Q: What does rev-vdW-DF2//r2SCAN+rVV10 give for the reaction HCl(g) → HCl(surface, split or whole) on (111)-oriented bixbyite Y2O3 hydroxylated to 3.1 bridging OH per nm² and then covered with 2.1 adsorbed HCl per nm² (1.94 nm² cell) (remark: not checked against measurements; a rebuilt layer, which a real surface needn't reach)?
A: The coverage-averaged reaction energy, 0 → this coverage is -2.31 eV and the mean energy of reaction for raising the coverage from 1.0 per nm² to this value is -2.16 eV.

Q: What does rev-vdW-DF2//r2SCAN+rVV10 give for the reaction F(g) → F(surface) on Si(111), with one F on each top Si atom, after adsorbing 6.9 F per nm² (1.15 nm² cell) (remark: r2SCAN+rVV10 missed its lab check on metals; a rebuilt layer, which a real surface needn't reach)?
A: The coverage-averaged reaction energy, 0 → this coverage is -4.91 eV.

Q: What does RPBE//r2SCAN+rVV10 give for the reaction HBr(g) → HBr(surface, split or whole) on initially adsorbate-free 4H-SiC(11-20) bearing 0.9 adsorbed HBr per nm² (1.07 nm² cell) (remark: r2SCAN+rVV10 missed its lab check on metals)?
A: The coverage-averaged reaction energy, 0 → this coverage is -2.71 eV.

Q: What does rev-vdW-DF2//r2SCAN+rVV10 give for the reaction H2O(g) → O(surface) + H2(g) on initially bare Ir(100), after adsorbing 0.9 O per nm² (1.18 nm² cell) (remark: r2SCAN+rVV10 missed its lab check)?
A: The coverage-averaged reaction energy, 0 → this coverage is 0.37 eV.

Q: What does HSE06//r2SCAN+rVV10 give for the reaction OH(surface) + HF(g) → F(surface) + H2O(g) on GaN(10-10) with one OH on each top Ga and one H on each top N, after 6.1 OH per nm² are replaced by F (0.99 nm² cell) (remark: not checked against measurements)?
A: The coverage-averaged reaction energy, 0 → this coverage is -0.28 eV and the mean energy of reaction for raising the coverage from 4.1 per nm² to this value is -0.27 eV.

Q: What does RPBE//r2SCAN+rVV10 give for the reaction O(surface) + 2 HCl(g) → 2 Cl(surface) + H2O(g) on initially bare amorphous Al2O3, after replacing 5.4 O per nm² by 2 Cl each (1.11 nm² cell) (remark: not checked against measurements; a rebuilt layer, which a real surface needn't reach; one patch of a glass that a learned potential made)?
A: The mean energy of reaction for raising the coverage from 2.7 per nm² to this value is 0.04 eV.

Q: What does rev-vdW-DF2//r2SCAN+rVV10 give for the reaction OH(surface) + 1/2 F2(g) → F(surface) + 1/2 O2(g) + 1/2 H2(g) on half-OH, half-H terminated Ge(100)-(2×1) surface (one of each per dimer, every OH on the same side of the row) with F in place of 2.3 OH per nm² (1.28 nm² cell) (remark: r2SCAN+rVV10 missed its lab check on metals)?
A: The coverage-averaged reaction energy, 0 → this coverage is -0.55 eV.

Task: estimate the r2SCAN+rVV10 result for the reaction HCl(g) → Cl(surface) + 1/2 H2(g) on initially bare Ta(110), after adsorbing 3.3 Cl per nm² (0.92 nm² cell) (remark: this method missed its lab check).
Answer: coverage-averaged reaction energy, 0 → this coverage -2.84 eV

Task: estimate the rev-vdW-DF2//r2SCAN+rVV10 result for the reaction S(g) → S(surface) on initially unpassivated molybdenum (211) surface with sulfur adsorbed to an areal density of 4.1 atoms/nm² (0.97 nm² cell) (remark: r2SCAN+rVV10 missed its lab check; r2SCAN+rVV10's magnetism here may be an artefact).
Answer: coverage-averaged reaction energy, 0 → this coverage -6.10 eV

Q: What does r2SCAN+rVV10 give for the reaction 1/2 Br2(g) → Br(surface) on initially bare Si-Co-Si-trilayer-terminated CoSi2(111) after adsorption of 16.4 Br per nm² (1.10 nm² cell) (remark: not checked against measurements; a rebuilt layer, which a real surface needn't reach; r2SCAN+rVV10's magnetism here may be an artefact)?
A: The coverage-averaged reaction energy, 0 → this coverage is -1.23 eV and the mean energy of reaction for raising the coverage from 12.8 per nm² to this value is -0.34 eV.

Task: estimate the HSE06//r2SCAN+rVV10 result for the reaction 1/2 H2(g) → H(surface) on initially bare GaAs(110), after adsorbing 8.9 H per nm² (1.35 nm² cell) (remark: r2SCAN+rVV10 missed its lab check on metals).
Answer: coverage-averaged reaction energy, 0 → this coverage -0.15 eV and mean energy of reaction for raising the coverage from 5.9 per nm² to this value -0.22 eV

Task: estimate the HSE06//r2SCAN+rVV10 result for the reaction O(surface) + 2 HCl(g) → 2 Cl(surface) + H2O(g) on bare m-ZrO2(001) in a rearranged geometry after 1:2 exchange of oxygen for chlorine at 5.6 O sites/nm² (1.07 nm² cell) (remark: not checked against measurements; a rebuilt layer, which a real surface needn't reach).
Answer: coverage-averaged reaction energy, 0 → this coverage -1.15 eV and mean energy of reaction for raising the coverage from 2.8 per nm² to this value -0.69 eV

Q: What does HSE06//r2SCAN+rVV10 give for the reaction O(surface) + 1/2 S2(g) → S(surface) + 1/2 O2(g) on initially bare α-quartz SiO2(0001), closed by siloxane bridges, after replacing 0.7 O per nm² by S (1.44 nm² cell) (remark: not checked against measurements)?
A: The coverage-averaged reaction energy, 0 → this coverage is 3.34 eV.

Task: estimate the RPBE//r2SCAN+rVV10 result for the reaction 1/2 O2(g) → O(surface) on reconstructed C54 TiSi2(001) slab with 7.7 O per nm² adsorbed (1.57 nm² cell) (remark: not checked against measurements; a rebuilt layer, which a real surface needn't reach).
Answer: coverage-averaged reaction energy, 0 → this coverage -3.53 eV and mean energy of reaction for raising the coverage from 5.1 per nm² to this value -3.50 eV

Q: What does rev-vdW-DF2//r2SCAN+rVV10 give for the reaction HCl(g) → HCl(surface, split or whole) on AlN(0001) with every outermost Al singly capped (NH2:NH3 = 3:1), after adsorptive uptake of 8.0 HCl nm⁻² (1.00 nm² cell) (remark: not checked against measurements; the polar slab has an unscreened field)?
A: The coverage-averaged reaction energy, 0 → this coverage is -1.36 eV and the mean energy of reaction for raising the coverage from 6.0 per nm² to this value is -1.42 eV.

Task: estimate the RPBE//r2SCAN+rVV10 result for the reaction 1/2 O2(g) → O(surface) on initially unpassivated silver (111) surface with oxygen adsorbed to an areal density of 6.9 atoms/nm² (0.86 nm² cell) (remark: r2SCAN+rVV10 missed its lab check; a rebuilt layer, which a real surface needn't reach).
Answer: coverage-averaged reaction energy, 0 → this coverage -0.14 eV and mean energy of reaction for raising the coverage from 4.6 per nm² to this value -0.26 eV

Q: What does rev-vdW-DF2//r2SCAN+rVV10 give for the reaction H2O(g) → O(surface) + H2(g) on diamond(100)-(2×1), with one H on each dimer atom, after adsorbing 2.0 O per nm² (1.01 nm² cell) (remark: r2SCAN+rVV10 missed its lab check on metals; a rebuilt layer, which a real surface needn't reach)?
A: The coverage-averaged reaction energy, 0 → this coverage is 0.68 eV.

Q: What does RPBE//r2SCAN+rVV10 give for the reaction 1/2 Cl2(g) → Cl(surface) on initially unpassivated palladium (100) surface with chlorine adsorbed to an areal density of 19.8 atoms/nm² (1.21 nm² cell) (remark: r2SCAN+rVV10 missed its lab check; a rebuilt layer, which a real surface needn't reach; its electronic state is in doubt; r2SCAN+rVV10's magnetism here may be an artefact)?
A: The coverage-averaged reaction energy, 0 → this coverage is -0.72 eV and the mean energy of reaction for raising the coverage from 13.2 per nm² to this value is -0.58 eV.

Task: estimate the RPBE//r2SCAN+rVV10 result for the reaction O(g) → O(surface) on initially unpassivated gold (111) surface with oxygen adsorbed to an areal density of 10.3 atoms/nm² (0.87 nm² cell) (remark: r2SCAN+rVV10 missed its lab check; a rebuilt layer, which a real surface needn't reach).
Answer: coverage-averaged reaction energy, 0 → this coverage -2.70 eV

Task: estimate the RPBE//r2SCAN+rVV10 result for the reaction HBr(g) → Br(surface) + 1/2 H2(g) on Br-covered InP(110) at a coverage of 8.2 Br atoms/nm², starting from the clean surface (1.47 nm² cell) (remark: r2SCAN+rVV10 missed its lab check on metals; a rebuilt layer, which a real surface needn't reach).
Answer: coverage-averaged reaction energy, 0 → this coverage -0.56 eV

Q: What does r2SCAN+rVV10 give for the reaction 1/2 N2(g) → N(surface) on initially bare Rh(100), after adsorbing 10.5 N per nm² (1.15 nm² cell) (remark: this method missed its lab check; a rebuilt layer, which a real surface needn't reach; its electronic state is in doubt; r2SCAN+rVV10's magnetism here may be an artefact)?
A: The coverage-averaged reaction energy, 0 → this coverage is -0.20 eV and the mean energy of reaction for raising the coverage from 7.0 per nm² to this value is 0.74 eV.

Task: estimate the HSE06//r2SCAN+rVV10 result for the reaction 1/2 Cl2(g) → Cl(surface) on clean Si0.5Ge0.5(100)-p(2×2) with asymmetric dimers after uptake of 4.9 Cl/nm² (1.23 nm² cell) (remark: r2SCAN+rVV10 missed its lab check on metals; one random arrangement of the alloy).
Answer: coverage-averaged reaction energy, 0 → this coverage -2.36 eV and mean energy of reaction for raising the coverage from 3.3 per nm² to this value -2.19 eV

Task: estimate the RPBE//r2SCAN+rVV10 result for the reaction 1/2 I2(g) → I(surface) on initially bare Ru(0001), after adsorbing 1.3 I per nm² (0.76 nm² cell) (remark: r2SCAN+rVV10 missed its lab check).
Answer: coverage-averaged reaction energy, 0 → this coverage -1.87 eV

Q: What does rev-vdW-DF2//r2SCAN+rVV10 give for the reaction O(surface) + Cl2(g) → 2 Cl(surface) + 1/2 O2(g) on clean rutile GeO2(110) surface after O → 2 Cl exchange at 2.8 O sites per nm² (1.07 nm² cell) (remark: not checked against measurements; sensitive to the slab's thickness)?
A: The coverage-averaged reaction energy, 0 → this coverage is -0.25 eV.